Calculated properties

Ca1 H1 Li1 (P4/nmm) by r2SCAN -> volume per atom 21.0 Å^3/atom
F8 Mg3 Na2 (C2/m) by diffusion Monte Carlo on cohesion (with LDA's fixed nodes) -> DMC cohesive energy 4.62 eV/atom
quadruple perovskite YCu<sub>3</sub>Mn<sub>4</sub>O<sub>12</sub>, double counting: fixed, bands: pbesol, kelvin: 600 by PBEsol+DMFT at 600 K with a fixed double counting, paramagnetic -> band gap of the paramagnetic state from DMFT 0.0 eV, largest long-lived local moment along one axis in paramagnetic DMFT 3.00 Bohr magnetons, largest instantaneous local magnetic moment along one axis from DMFT 3.25 Bohr magnetons
SmCrS3 (Pnma) by r2SCAN -> crystallographic density D<sub>x</sub> 5.29 g/cm³, formation energy ΔE<sub>cp</sub> relative to the most competing phases 0 meV atom⁻¹
As2 Se1 Te2 (P2<sub>1</sub>/c) by diffusion Monte Carlo on cohesion (with LDA's fixed nodes, against r²SCAN) -> diffusion Monte Carlo correction to the cohesive energy 0.03 eV/atom
B4 Mn4 Y1 (P2/c) by r2SCAN -> volume per atom 11.0 Å^3/atom
C1 Ga1 Ti1 V1 (P6<sub>3</sub>mc) by r²SCAN, Reuss's bound at 300 K -> B<sub>R</sub> (300 K, r2SCAN) 162.2 GPa
delafossite YCuO<sub>2</sub> (R-3m) by HSE06 -> calculated smallest direct gap 4.02 eV
Mg1 O3 V1 (Cmcm) by HSE06 -> modulus of elasticity (HSE06) 106 GPa, modulus of rigidity (G) 39 GPa, B 121 GPa, minimum shear modulus 21.3 GPa
Co1 Rh2 (Cm) by r2SCAN -> volume per atom 13.0 Å^3/atom
H1 Mo1 Sn1 V2 (Ama2) by r2SCAN -> bulk modulus B 192 GPa
N1 Pd1 V2 (P6<sub>3</sub>/mmc) by r2SCAN -> bulk modulus B 233 GPa
Co4 Mn1 Th1 (P-6m2) by r2SCAN -> volume per atom 14.7 Å^3/atom
Sc2 Se2 Te1 (010) surface (Immm) by r2SCAN -> surface energy σ 0.35 J m⁻²
Al1 Co4 Mn3 (I4/mmm) by r2SCAN -> site magnetic moment (max.) 3.01 Bohr magnetons, magnetisation μ<sub>0M</sub> 1.54 T, magnitude of the spin polarisation P at the Fermi energy 89 %, lowest energy among non-FM spin configurations, referenced to FM 95 meV per magnetic atom
Si2 Th2 Y1 (211) surface (P4/mbm) by r2SCAN -> surface energy σ 1.36 J m⁻²